Computed values

At the r2SCAN level, Mg$_5$RhAu$_6$ (#71) shows an ε″ (interband, 0.5 eV) of 119, an ε″ (interband, 0.75 eV) of 54, an ε″ (interband, 1 eV) of 41, an ε″ (interband, 1.25 eV) of 34, an ε″ (interband, 1.5 eV) of 28 and an ε″ (interband, 2 eV) of 19.

At the r2SCAN+rVV10 level, monoclinic Ba2 K3 Te6 U1 (#12) shows a mean atoms-in-molecules (AIM) charge on K of 0.80 e, a mean atoms-in-molecules (AIM) charge on Ba of 1.40 e, a mean atoms-in-molecules (AIM) charge on U of 1.81 e and a mean atoms-in-molecules (AIM) charge on Te of -1.17 e.

According to r2SCAN, KNb$_3$O$_8$ (potassium triniobate) (#63) has a band gap E$_g$ neglecting spin-orbit coupling (r2SCAN) of 3.11 eV. In the lab, it shows an optical gap of 3.06 eV (solid-state synthesis, photocatalyst powder).

According to r2SCAN, Sc$_3$Hf$_2$NbN$_6$ (#12) has a spectral width of the hyperbolic regime of 0.00 eV and a mean imaginary dielectric constant ε₂ due to interband transitions at wavelengths of 800 to 2500 nm of 28.

At the r2SCAN level, Ni$_2$RhCu (#47) shows a site-resolved magnetic moment (Ni) of 0.79 Bohr magnetons, a site-resolved magnetic moment (Rh) of 0.83 Bohr magnetons and a site-resolved magnetic moment (Cu) of 0.06 Bohr magnetons.

According to r2SCAN, Fe$_6$Co (#166) has a nearest-neighbour Fe–Fe distance of 2.42 Å and a shortest Fe–Co distance of 2.45 Å.

At the r2SCAN level, BaAgF$_6$ (#2) shows an elastic stiffness constant C$_{24}$ of 3.8 GPa, an elastic stiffness constant C$_{25}$ of 4.5 GPa, an elastic stiffness constant C$_{26}$ of 2.5 GPa, an elastic stiffness constant C$_{34}$ of 10.4 GPa, an elastic stiffness constant C$_{35}$ of 2.7 GPa and an elastic stiffness constant C$_{36}$ of 7.0 GPa.

According to r2SCAN, RhCu$_2$Zn (#119) has a partial DOS of Rh 4d states at E$_F$ per eV and Rh atom of 0.62, a partial DOS of Cu 3d states at E$_F$ per eV and Cu atom of 0.11 and a partial DOS of Zn 3d states at E$_F$ per eV and Zn atom of 0.013.

According to r2SCAN, Pd7ZnSb2Te2 (I4/mmm) has an electron occupation of the 5p subshell per antimony atom of 3.2, an occupied Sb 5p band centre relative to E$_F$ of -3.28 eV, an electron occupation of the 5s subshell per tellurium atom of 1.8, an occupied Te 5s band centre relative to E$_F$ of -11.58 eV, an electron occupation of the 5p subshell per tellurium atom of 4.1 and an occupied Te 5p band centre relative to E$_F$ of -3.37 eV.

According to r2SCAN+rVV10, KAg$_2$LaCl$_6$ (#146) has an energy above the convex hull of 81 meV atom⁻¹, an E$_{coh}$ of 3.75 eV atom⁻¹ and a density of 3.63 g/cm3.

According to r2SCAN shifted to the HSE06 gap with spin–orbit coupling, TeAt$_3$ (#12) has a RI (long-wavelength limit) of 3.51, an electronic contribution to the dielectric constant of 12.3, a refractive index at 589 nm of 3.79, a long-wavelength birefringence of 1.650, a birefringence (λ = 589 nm) of 1.391 and a direct-transition absorption onset at α = 1 × 10⁴ cm⁻¹ of 1.36 eV.

At the r2SCAN level, Sr$_2$ZnAl (#38) shows an electric field gradient V$_{zz}$ at Zn of -7.24 ×10²¹ V/m², a zinc electric field gradient (EFG) asymmetry parameter of 0.39, a magnitude of e²qQ/h at the Zn site of 21.4 MHz, a highest zero-field quadrupole resonance frequency of the Zn nuclei of 6.23 MHz, an electric field gradient V$_{zz}$ at Al of 1.88 ×10²¹ V/m² and an aluminum electric field gradient (EFG) asymmetry parameter of 0.78.

At the r2SCAN level, AgSO$_3$ (silver dithionate) (#14) shows a band gap E$_g$ neglecting spin-orbit coupling (r2SCAN) of 3.47 eV.

At the r2SCAN level, Li$_3$Pd$_4$Ga$_2$ (#164) shows an average Bader volume of Li of 3.2 Å^3, an average Bader volume of Pd of 21.2 Å^3 and an average Bader volume of Ga of 14.4 Å^3.

At the r2SCAN with spin–orbit coupling level, Cs$_2$KCrBr$_6$ (#225) shows a magnetic anisotropy energy density of -0.0032 MJ/m³ and a magnetocrystalline energy of -0.0068 meV per magnetic atom.

At the r2SCAN level, La$_2$Zn$_3$InGa$_4$ (#115) shows an average volume per atom of 20.4 A^3/atom.

According to r2SCAN, Sr2Pt2Sn3 (C2/m) has an ε′(633 nm) of -3.8 and an imaginary part of the dielectric function at 633 nm of 16.

At the r2SCAN level, Mg$_2$CuSn (#11) shows a shortest Cu–Sn distance of 2.67 Å and a shortest Mg–Cu distance of 2.71 Å.

According to r2SCAN+rVV10, Sr2La4Sb3O2 (I4/mmm) has an electron occupation of the 5p subshell per antimony atom of 4.1, an occupied Sb 5p band centre relative to E$_F$ of -2.53 eV, an electron occupation of the 2p subshell per oxygen atom of 4.8 and an occupied O 2p band centre relative to E$_F$ of -4.97 eV.

At the r2SCAN+rVV10 level, TlPuSe$_4$ (#125) shows an electric field gradient V$_{zz}$ at Tl of -4.70 ×10²¹ V/m², a thallium electric field gradient (EFG) asymmetry parameter of 0.03, an electric field gradient V$_{zz}$ at Se of 50.6 ×10²¹ V/m² and a selenium electric field gradient (EFG) asymmetry parameter of 0.09.

According to r2SCAN, Ru-99 Moessbauer spectrometry of EuRu(PO$_4$)$_2$ (#12) has a δ(Ru) relative to metallic Ru of -0.50 mm/s, a Ru quadrupole coupling constant of -1.06 mm/s, an electric field gradient V$_{zz}$ at Ru of -13.6 ×10²¹ V/m² and a ruthenium electric field gradient (EFG) asymmetry parameter of 0.07.

According to r2SCAN, Tb3Ni6Al2 (Im-3m) has an incompressibility of 108 GPa.

According to r2SCAN, MgVPd$_4$ (#123) has an electron occupation of the 3d subshell per vanadium atom of 3.7, an occupied V 3d band centre relative to E$_F$ of -1.76 eV, an electron occupation of the 4d subshell per palladium atom of 9.4 and an occupied Pd 4d band centre relative to E$_F$ of -2.90 eV.

According to r2SCAN, La$_3$Ir$_4$Ge$_4$ (#71) has an elastic stiffness constant C$_{44}$ of 44.6 GPa, an elastic stiffness constant C$_{55}$ of 46.1 GPa and an elastic stiffness constant C$_{66}$ of 66.5 GPa.